Simulation summary

With r2SCAN+U, we obtain for Cs4KBaNi6O12 [P-1] a density of 5.03 g/cm^3.

Calculations on Sr4HfSb4 [P-43n] with r2SCAN+rVV10 yield a density of 5.12 g/cm^3, an energy relative to competing phases of 18 meV per atom and a crystal binding energy relative to isolated atoms of 3.96 eV/atom.

With r2SCAN, we obtain for MgZnO2 [P-4m2] a density of 4.28 g/cm^3, an energy relative to competing phases of 69 meV per atom and a crystal binding energy relative to isolated atoms of 4.45 eV/atom.

With r2SCAN+rVV10, we obtain for La3Mg2N4 [R-3m] a density of 5.97 g/cm^3, an energy relative to competing phases of 32 meV per atom, a crystal binding energy relative to isolated atoms of 5.24 eV/atom and a density of states at the Fermi level of 0.12 per eV per atom.

With r2SCAN, we obtain for CdMnS2 [P3m1] a density of 4.10 g/cm^3, an energy relative to competing phases of 16 meV per atom and a crystal binding energy relative to isolated atoms of 3.49 eV/atom.

Calculations on Ta2C [Pnnm] with r2SCAN yield a density of 15.03 g/cm^3, an energy relative to competing phases of 44 meV per atom, a crystal binding energy relative to isolated atoms of 8.45 eV/atom and a density of states at the Fermi level of 0.23 per eV per atom. In the lab, Ta2C (P-3m1) shows a density of 15.1 g/cm³ (298 K). In the lab, Ta2C (hexagonal) shows a cohesive energy of 8.58 eV per atom (atomization energy from thermochemical data at 298 K).

Calculations on YBiAl2O6 [Pmn21] with r2SCAN yield a density of 7.07 g/cm^3 and a crystal binding energy relative to isolated atoms of 6.00 eV/atom.

Calculations on NiBe2Al4 [Cmcm] with r2SCAN yield a density of 3.48 g/cm^3, an energy relative to competing phases of 107 meV per atom, a crystal binding energy relative to isolated atoms of 3.95 eV/atom and a density of states at the Fermi level of 0.25 per eV per atom.

With r2SCAN, we obtain for HfTaC2 [Fd-3m] a density of 13.58 g/cm^3, an energy relative to competing phases of -14 meV per atom, a crystal binding energy relative to isolated atoms of 8.32 eV/atom and a density of states at the Fermi level of 0.27 per eV per atom. In experiments on Ta0.5Hf0.5C (alloy, rock salt, Fm-3m), the density is 13.6 g/cm³ (X-ray diffraction).

With r2SCAN, we obtain for Ba7Hg2Zn4Hf4O21 [I-4m2] a density of 7.48 g/cm^3, an energy relative to competing phases of 130 meV per atom and a crystal binding energy relative to isolated atoms of 5.46 eV/atom.

With r2SCAN+rVV10, we obtain for WMoTe4 [P-6m2] a density of 8.48 g/cm^3, an energy relative to competing phases of 16 meV per atom and a crystal binding energy relative to isolated atoms of 4.23 eV/atom.

Calculations on TmTh2Pt2AgSn3 [P3m1] with HSEsol yield a density of 11.04 g/cm^3 and an energy relative to competing phases of 29 meV per atom.